First-principles data

| formula | case | method | remark | saddle-point energy vs. neutral passivated site plus a hole at E_V of Si0.25Ge0.75 [eV] |
|---|---|---|---|---|
| Ge dangling bond, two Ge and one Si backbonds, near the SiO2/Si0.25Ge0.75(001) interface with relaxed Si0.25Ge0.75 | 0.5 Å into the Si0.25Ge0.75 from interface 2, total charge +1, reaction: Ge-H → bare Ge + H in a nearby bond | HISS | one path at one site in one model; the same calculation in HSE06 missed its lab check | 2.72 |